Tb2B2C3 (Cmmm), (100) surface, 6.6 Å film by GGA-PBEsol → net magnetization 1.7 μB per atom
(110) MnRuIrGe surface (F$\bar{4}$3m), film 4.2 angstroms in thickness by GGA-PBEsol → net magnetization 0.8 μB per atom
DyAl3 (Pm-3m) by HSE06 → net magnetization 1.1 μB per atom
CrAlSe$_{3}$ (P2$_{1}$/m), freestanding sheet, layer number N = 1 by HSE06 → net magnetization 0.6 μB per atom
Mn2IrAl (F-43m) by SCAN+rVV10 → net magnetization 2.0 μB per atom
LaNiSi$_{2}$, (11$\bar{2}$0) thin film, around 8 Å in thickness, indices relative to the ordered structure's axes, outermost La exchanged for Ce by GGA-PBEsol → net magnetization 0.1 μB per atom
L12 Fe$_{3}$Pd (Pm$\bar{3}$m) by HSE06 → net magnetization 2.4 μB per atom
CsRbIrClBr5 (Imm2) by HSE12 → net magnetization 0.1 μB per atom